Simulation summary

We ran r2SCAN meta-GGA on Al1 Fe2 Si1 (111) (space group Pm-3m) (top layer 3 Fe, then Al3Si) and found that its work function is 3.9 eV.
We ran r2SCAN meta-GGA on Cu2 O3 Sn1 (051) (space group Imm2) (top layer O, then SnO) and found that its work function is 5.0 eV.
We ran r2SCAN meta-GGA on L21 ScPd2Al (111) (top layer a half layer of Pd, then Sc) and found that its work function is 3.5 eV.
We ran r2SCAN meta-GGA on As1 O6 Pt1 Zn1 (10-10) (space group P-31c) (top layer AsO2 (out of PtAsO2), then 2 O, Pt (out of PtAsO2) and 2 O) and found that its work function is 6.5 eV.
We ran r2SCAN meta-GGA on Nb6 Zn7 (0001) (space group R-3m) (top layer 3 Zn, then Nb) and found that its work function is 4.8 eV.
We ran r2SCAN meta-GGA on Au3 Ba1 Ca1 (001) (space group Cmcm) (top layer Au3 Ba1 Ca1, then Au3 Ba1 Ca1) and found that its work function is 3.0 eV.
We ran r2SCAN meta-GGA on Au1 Ba8 Ir1 Pt2 (010) (space group Cmmm) (top layer Ba, then Ba and Ba4IrPt2Au) and found that its work function is 2.5 eV.
We ran r2SCAN meta-GGA on In1 Pt1 Sc1 (10-10) (space group P-62m) (top layer In, then Pt) and found that its work function is 4.4 eV.